Simulation summary

Task: estimate the DFT-HSE06 result for triclinic La₁₂Ga₂₀O₄₇S (P1, triclinic).
Answer: volume 12.8 Å³ per atom

Task: estimate the DFT-r2SCAN result for TcRu (P-6m2).
Answer: volume 13.8 Å³ per atom

Q: What does DFT-PBEsol give for the (110) surface plane of tetragonal Ti₃Pd₅ (P4/mmm, tetragonal)?
A: The work function is 4.45 eV.

Q: What does r2SCAN+rVV10 give for CsGaS₂-mC16?
A: The formation energy is -1.25 eV per atom.